First-principles data

Calculations on C on an interstitial site at the 1/2⟨111⟩ dislocation of screw character in cubic Nb in Im-3m (Burgers vector 1/2⟨111⟩, line along ⟨111⟩, one defect per 8.5 Å of line) with DFT (PBEsol) (remark: the same calculation in r2SCAN missed its lab check in other metals) yield a segregation energy to the dislocation, sign chosen so that positive means attraction of 0.20 eV.
With DFT (LDA), we obtain for P21/c ZrO2 co-doped with 3.12% Y and 3.12% Gd on the cation sublattice, charge-compensated by vacancies on 1.56% of O sites (stress-free, one quasi-random Zr30YGdO63 cell) (remark: not checked against measurements) a shortest cell edge in the pseudocubic setting of 5.124 angstrom, an intermediate pseudocubic lattice parameter of 5.184 angstrom and a max(apc, bpc, cpc) of 5.270 angstrom.
With harmonic transition-state theory on optB88-vdW//rev-vdW-DF2, we obtain for the reaction Ta(CH3)3(NH2)Cl2* → Ta(CH3)3Cl2* + NH2* on N-terminated ε-TaN(10-11) (remark: the same calculation in rev-vdW-DF2 missed its lab check on barriers; the barrier may be too low, as DFT didn't follow the whole path) a lg(k_rev/s⁻¹) at 300 °C, site-normalised, unit coverages of -2.9.
With HSE06+D3(BJ)//r2SCAN+rVV10, we obtain for an isolated Ge adatom on the bare GaAs(110) surface (remark: not checked against measurements) an Ead, free-atom reference (negative for exothermic adsorption) of -2.703 eV.